DFT results

[HSE06 on r2SCAN geometries] amorphous phase of InGaZnO4 (3 K/ps quench), In atom (with a share of the trapped electrons; neighbours O at 2.11, 2.12, 2.22 and 2.41 Å; nearest metal In at 2.88 Å; 4.34 Å from the defect) at interstitial H (charge -1; as a hydroxyl; nearest metals Ga at 2.5 Å, Zn at 2.5 Å, In at 2.6 Å, In at 2.6 Å and Zn at 3.3 Å) (remark: such values missed their lab check, which had only other elements; a learned potential made the glass; it may ionize in a larger cell; metals trap two of the electrons, and in HSE06 such forms are almost never as stable as charge +1): indium-115 quadrupolar coupling C_Q = -285 MHz, η (EFG) = 0.52